orthorhombic HfMoN2 (100) surface (No. 62), 8.1 Å film by PET-OMat-S (machine-learned potential) (remark: doubtful: the cell's symmetry or starting geometry may have kept it from a lower structure) -> surface energy 2.73 J/m2
orthorhombic CaAuInGa (010) surface (No. 36), 15.8 Å film by r²SCAN-L (remark: doubtful: it includes the strain energy of another functional's geometry) -> surface energy 0.64 J/m2
trigonal Hf2Ni3CuAl2 (11-20) surface (No. 156), 8.2 Å film by PBEsol -> surface energy 2.26 J/m2
tetragonal HfTi2Ga2 (100) surface (No. 127), 7.2 Å film by r²SCAN -> surface energy 2.20 J/m2
tetragonal ordered Ga0.8Al0.2As (100) surface (No. 82), 9.0 Å film by r²SCAN (remark: doubtful: it includes the strain energy of another functional's geometry) -> surface energy 1.13 J/m2
monoclinic MoAs2 (molybdenum diarsenide) (No. 12), (010) surface, 8.2 Å film by HSE06 (remark: doubtful: it includes the strain energy of another functional's geometry) -> surface energy 1.61 J/m2
Pb3SeTe2 (P4/nmm), (110) surface, 9.6 Å film by HSE06 (remark: doubtful: the k-mesh, or the interpolation on it, may be too coarse) -> surface energy 0.13 J/m2
BaHAt (P4/nmm), (100) surface, 7.1 Å film by r²SCAN -> surface energy 0.37 J/m2
rhombohedral SrAuAg2 (11-20) surface (No. 160), 4.7 Å film by MS0 (remark: doubtful: it includes the strain energy of another functional's geometry) -> surface energy 0.76 J/m2
CsCl-type CaPd (Pm-3m), (110) surface, 7.4 Å film by PBEsol -> surface energy 0.85 J/m2
CoPdNi2 (I-4m2), (100) surface, 3.6 Å film by r²SCAN (remark: doubtful: it includes the strain energy of another functional's geometry) -> surface energy 2.04 J/m2
AgIn (P6/mmm), (10-10) surface, 8.2 Å film by HSE06 (remark: doubtful: it includes the strain energy of another functional's geometry) -> surface energy 0.47 J/m2
orthorhombic HfNiSi3 (100) surface (No. 65), 7.7 Å film by PBEsol -> surface energy 1.60 J/m2
TlCdInBr6 (P312), (11-20) surface, 14.0 Å film by r²SCAN+SOC (remark: doubtful: it includes the strain energy of another functional's geometry) -> surface energy 0.14 J/m2
Cu3Au-type Mn3Sb (111) surface, 6.5 Å film by MACE-MPA-0 (machine-learned potential) -> surface energy 1.07 J/m2
orthorhombic ordered Rb0.5Na2.5As (010) surface (No. 71), 4.5 Å film by HSE06 -> surface energy 0.27 J/m2
Ca4YIn5 (P4/mmm), (110) surface, 5.4 Å film by LDA (remark: doubtful: it includes the strain energy of another functional's geometry) -> surface energy 0.88 J/m2
hexagonal Y2ScGa6 (10-10) surface (No. 191), 12.7 Å film by LDA (remark: doubtful: it includes the strain energy of another functional's geometry) -> surface energy 1.37 J/m2
tetragonal PbSn2SSe2 (110) surface (No. 139), 8.9 Å film by LDA (remark: doubtful: it includes the strain energy of another functional's geometry) -> surface energy 0.43 J/m2
Ir2ZnAl (Fm-3m), (110) surface, 12.7 Å film by WC (remark: doubtful: it includes the strain energy of another functional's geometry) -> surface energy 2.34 J/m2
KCuTe (P63/mmc), (11-20) surface, 11.0 Å film by HSE06 -> surface energy 0.32 J/m2
Ni5Al (Pmmn), (010) surface, 11.1 Å film by PBEsol -> surface energy 2.76 J/m2
orthorhombic TiRuSi (100) surface (No. 62), 9.0 Å film by MS0 (remark: doubtful: it includes the strain energy of another functional's geometry) -> surface energy 2.88 J/m2
Ca6Mg2N (Fm-3m), (111) surface, 17.7 Å film by HSEsol (remark: doubtful: it includes the strain energy of another functional's geometry) -> surface energy 0.59 J/m2
monoclinic BiAs3Se6 (010) surface (No. 11), 3.8 Å film by r²SCAN (remark: doubtful: it includes the strain energy of another functional's geometry) -> surface energy 0.10 J/m2
tetragonal Ta2NbO6 (101) surface (No. 136), 8.6 Å film by MACE-MPA-0 (machine-learned potential) -> surface energy 1.02 J/m2
Sn3O4 (Pbam), (100) surface, 7.3 Å film by r²SCAN (remark: doubtful: it includes the strain energy of another functional's geometry) -> surface energy 0.30 J/m2
tetragonal NiAsO4 (100) surface (No. 109), 9.3 Å film by HSE06 (remark: doubtful: it includes the strain energy of another functional's geometry) -> surface energy 0.58 J/m2
tetragonal PdCuIn4 (100) surface (No. 97), 9.9 Å film by r²SCAN -> surface energy 0.77 J/m2
Sc3Pd2Ni (P-3m1), (10-10) surface, 11.8 Å film by r²SCAN+rVV10 -> surface energy 1.70 J/m2
orthorhombic ScTi3 (001) surface (No. 63), 4.7 Å film by MACE-MPA-0 (machine-learned potential) -> surface energy 1.39 J/m2
rhombohedral In2Ga2N3As (11-20) surface (No. 160), 3.5 Å film by PBEsol -> surface energy 0.68 J/m2